Calculated properties

low quartz (SiO2), Al-As pair (Al_Si–As_Si), charge -1, spin 1/2, about C1 symmetry, nucleus: Si with 4 O at 1.61 to 1.62 Å, 3.12 Å from the atom with the most spin; HSE06 (remark: this charge is never the stable one; the isotropic part lacks core polarization); isotropic HFCC of ²⁹Si: 3.34 MHz; A_dip(²⁹Si) (A∥ = A_iso + 2A_dip): -1.63 MHz
amorphous 1:1:2 indium-gallium-zinc oxide, In atom (neighbours O at 2.11, 2.12, 2.13, 2.15 and 2.19 Å; nearest metal Zn at 2.89 Å; 3.03 Å from the defect) at an O vacancy holding two H (charge +1; as two H on metals; the missing O was bonded to 1 Ga and 2 Zn; nearest metals Ga at 1.9 Å, Zn at 2.0 Å, Zn at 2.2 Å, Zn at 3.2 Å and Ga at 3.3 Å); r2SCAN (remark: a learned potential made the glass; the structure isn't a minimum in HSE06; this form is never the stable one in HSE06); atomic s spin population ρs in the PAW sphere: -0.001 electrons; l = 1 projected spin population in the atom's PAW augmentation sphere: -0.002 electrons; d-orbital spin population in the atom's PAW sphere: 0.000 electrons
titanium nitride Ti2N (space group #136), F interstitial (F_i), HF and H2 partial pressures of 1 bar each, compound formation neglected; r2SCAN+rVV10 on rescaled r2SCAN geometries (remark: not checked against measurements); log10 of the fluorine solubility (atoms per host atom) at 400 °C: -2.9; log10 of the fluorine solubility (atoms per host atom) at 800 °C: -3.4
a (100) superlattice of rutile TiO2 and SiO2, 1 and 1 cation planes in turn, stress-free, space group Cmmm, the ideal rutile cell's axes, single domain at 0 K and fixed strain; PBEsol (remark: the same calculation in r2SCAN+rVV10 missed its lab check; undoped rutile TiO2 comes out much too soft); directionally averaged static relative permittivity εr: 159; static dielectric constant perpendicular to the layers: 27.3; static dielectric constant ε0 in the a direction: 27.4; static relative permittivity along the b axis: 27.4; static dielectric constant along c: 422
the gas-phase protolysis TiBr4 + HCl → TiBr3Cl + HBr; transition-state theory with Eckart tunneling on PBE0-D3(BJ)//ωB97X-D3(BJ) (remark: the same calculation in ωB97M-V missed its lab check on rates); log₁₀[k∞(100 °C)/(cm³ molec⁻¹ s⁻¹)]: -18.7; log₁₀[k∞(200 °C)/(cm³ molec⁻¹ s⁻¹)]: -17.2; log₁₀[k∞(300 °C)/(cm³ molec⁻¹ s⁻¹)]: -16.3; log₁₀[k∞(400 °C)/(cm³ molec⁻¹ s⁻¹)]: -15.5
an isolated pair of neutral Co and Tc atoms, lowest electronic state found; scalar-relativistic r2SCAN; energy of the next electron configuration found above the lowest at 0.8 Å separation: 0.78 eV; energy of the next electron configuration found above the lowest at 0.9 Å separation: 0.43 eV; energy of the next electron configuration found above the lowest at 1 Å separation: 0.01 eV; energy of the next electron configuration found above the lowest at 1.1 Å separation: 0.04 eV; energy of the next electron configuration found above the lowest at 1.2 Å separation: 0.03 eV; energy of the next electron configuration found above the lowest at 1.3 Å separation: 0.12 eV
gas-phase conversion of MoO2Cl2 to MoO2(SiCl3)Cl via silylation by SiHCl3 with release of HCl; ωB97X-D3(BJ); H-Cl bond length in the second product (bond formed by the reaction): 1.28 Å; second-product Mayer bond order for the newly created H–Cl bond: 0.99
bixbyite In2O3 (space group Ia-3), Al on In's site, charge +1, spin 1/2, on the In site with 6 O at a mean 2.19 Å, about C2 symmetry, nucleus: In with 6 O at 2.17 to 2.25 Å, 4.84 Å from the atom with the most spin, mean of 2 alike; DD-PBE0 on HSE06 geometries (remark: the isotropic part lacks core polarization); isotropic hyperfine coupling constant a_iso for ¹¹⁵In: -7.33 MHz; axial hyperfine parameter b for indium-115 (with A∥ = a + 2b): 0.28 MHz
gaseous TaCl5(AsH3)⁻, doublet, anion of: (arsine)pentachlorotantalum; ωB97X-D3(BJ); net Hirshfeld charge on the Ta atom: 0.32 e; lowest net atomic charge on Cl from Hirshfeld population analysis: -0.34 e; max. Hirshfeld charge on one Cl atom: -0.24 e; Hirshfeld charge on the arsine ligand: 0.12 e; Hirshfeld spin on Ta: 0.74; minimum Cl atomic spin population (Hirshfeld): 0.00
Al (space group #225), decohesion at a (111) layer of interstitial hydrogen atoms, hydrogen sheet concentration 29.04/nm², equivalent to 2 in each primitive planar cell, neutral supercell, split at an interlayer distance of 2.30 Å; r2SCAN (remark: the guests by themselves already part the crystal); traction at a rigid opening displacement of 0.25 Å: 9.78 GPa; traction at a rigid opening displacement of 0.45 Å: 11.1 GPa; traction at a rigid opening displacement of 0.65 Å: 10.3 GPa; traction at a rigid opening displacement of 0.9 Å: 8.19 GPa; traction at a rigid opening displacement of 1.4 Å: 4.80 GPa; traction at a rigid opening displacement of 2.2 Å: 2.03 GPa
gas-phase ligand exchange MoH2Cp2 + Zn(C2H5)2 → MoH(C2H5)Cp2 + ZnH(C2H5); PBE0-D3(BJ)//ωB97X-D3(BJ) (remark: not checked against measurements); H(products) − H(reactants) at 298 K: 51.4 kJ/mol
amorphous Si3N4, surface groups: 4.3 NH2/nm² + 4.3 NH/nm², (cyclopentadienyl)tris(dimethylamido)zirconium adsorbed, surface cell area 1.16 nm², p = 10 Pa; transition-state theory on optB88-vdW//r2SCAN+rVV10 (remark: not checked against measurements; one patch of a glass that a learned potential made; the slab has a lower form); log10 θeq of the intact molecule at 250 °C, neglecting reactions: -3.5
the aqueous cleavage of the Si-C bond of Si(OH)3-CH3 (a cluster model of a low-k organosilicate) by water (helped by ethylenediamine), 3 further explicit waters, etchant at 1 mol/L, associative path; LC-ωPBE-D3(BJ)/SMD//B3LYP-D4 (remark: this method missed its lab check); ΔGRC relative to isolated reactants (T = 25 °C): 9.6 kJ/mol; G(TS1) − G(separated reactants) for Si–O bond formation with H transfer at 25 °C: 62.2 kJ/mol; G(adduct intermediate) − G(separated reactants) at 25 °C: 56.5 kJ/mol; G_rel(TS2) at 25 °C (Si–C bond rupture and H transfer, separated reactants = 0): 165.8 kJ/mol; free energy of the product complex with respect to the isolated reactants at 25 °C: -86.8 kJ/mol
amorphous InGaZnO4 of low density (5.53 g/cm³), Zn atom (bonded to 4 O; 3.84 Å from the defect) at an O vacancy (charge +2; the missing O was bonded to 2 In and 1 Ga; nearest metals In at 2.1 Å, In at 2.5 Å, Ga at 2.6 Å, Ga at 3.2 Å and Zn at 3.6 Å); r2SCAN (remark: not checked against measurements; a learned potential made the glass; includes a lasting rearrangement of the glass; without the cell's charged background, about 0.2 eV higher per unit of positive charge; with the core hole its sign may differ); initial-state Zn 1s binding energy relative to the average for zinc in the defect-free film: -0.24 eV; initial-state Zn 1s core-level binding energy shift relative to the same atom in the defect-free structure: 0.02 eV
clean GaN(0001)-2×2 with Ga adatoms, strained by −3.0% in its plane, neutral In atom on Ga's site, 0.99 nm² cell; r2SCAN+rVV10 (remark: this method missed its lab check); segregation energy from the fifth atomic layer to an adatom's place (negative if favourable): -1.72 eV; segregation energy from the fifth atomic layer to the top atomic layer (a site that bears an adatom) (negative if favourable): -0.93 eV; segregation energy from the fifth atomic layer to the top atomic layer (a threefold site) (negative if favourable): -0.76 eV; segregation energy, E(atomic layer 3) − E(atomic layer 5): -0.04 eV
bare (101) surface of anatase TiO2, reaction Hf(NMe2)3* → Hf(NMe2)2* + NMe2* (further dissociation; following Hf(NMe2)4 → Hf(NMe2)3* + NMe2*; the grafted Hf is bonded to three O of the surface), surface cell area 1.16 nm²; HSE06-D3(BJ)//r2SCAN+rVV10 (remark: not checked against measurements); activation energy Ea: 2.60 eV; activation energy for the back reaction: 1.12 eV; effective energy barrier (largest climb from any state to any later state on the path): 2.60 eV
AlEt3 adsorbed on bare Cu2O(111), molecular adsorption, coverage 0.81 nm⁻²; r2SCAN+rVV10 (remark: distant slab atoms move, so it may depend on the cell's size; the surface is metastable, as it has a lower form; at best metastable, as a reacted form is lower in r2SCAN+rVV10); shortest bond length between an Al atom of the adsorbate and an Cu atom of the surface: 2.65 Å; shortest bond length between an C atom of the adsorbate and an Cu atom of the surface: 1.97 Å; shortest bond length between an Al atom of the adsorbate and an O atom of the surface: 1.83 Å; shortest bond length between an H atom of the adsorbate and an Cu atom of the surface: 1.78 Å; largest change in Al–C bond distance upon adsorption: 0.286 Å; largest change in C–H bond distance upon adsorption: 0.035 Å
rocksalt MgO/CaO (001) superlattice, 2/2 cation-layer stacking, stress-free; LDA (remark: not checked against measurements); energy relative to 0.5 rock-salt MgO + 0.5 rock-salt CaO: 206.1 meV per formula unit
single gas-phase pair of neutral B and Hg atoms, lowest state identified, negative values mean the mercury end is negative; scalar-relativistic r2SCAN; dipole moment at R = 1.8 Å: 1.70 D; dipole moment at R = 2 Å: 1.66 D; dipole moment at R = 2.2 Å: 1.57 D
the gas-phase dissociative ionization e⁻ + SiClBr → SiCl⁺ + Br + 2 e⁻; ωB97M-V//ωB97X-D3(BJ) (remark: not checked against measurements); thermochemical reaction threshold ΔE(0 K): 10.87 eV
Al-substituted InGaZnO4 (R3m, 11.1% of the In sublattice, 1.4×10²¹ cm⁻³), Ga/Zn layer-ordered crystal, periodic neutral dopants, pristine r2SCAN cell, no SOC; TASK on r2SCAN geometries (remark: not checked against measurements); computed host bandgap before doping: 2.672 eV; energy separation of filled and empty bands in the doped crystal at the calculated k-points: 2.684 eV
polar orthorhombic (Pca21) ZrO2, clamped to the polar phase's (111) plane at +2% biaxial strain, in its own lowest orientation; HSE06 on r2SCAN+rVV10 geometries (remark: not checked against measurements); computed electronic band gap: 5.5 eV
a-HfO2 with an areal F density of 6.7 atoms nm⁻², band of the skeletal bend at Hf bonded to five F and O (mixed with the skeletal bend at Hf bonded to two F and four O; 2 modes per cell), 1.2 nm² supercell; rev-vdW-DF2 (remark: such values missed their lab check in r2SCAN+rVV10; one small patch, and a learned potential made the glass; less sure, as it couples to atoms that were held); intensity-weighted average harmonic wavenumber: 483 1/cm
vacant O site in amorphous In–Ga oxide (In:Ga = 2:1), N = 180 atoms, sample 6, EF − E_CBM = 0, with respect to ½O2; r2SCAN (remark: a learned potential made the glass; not checked against measurements; corrected for the glass's own relaxation); E_f + Em (lowest formation energy, long-range migration barrier), q = +2: 2.96 eV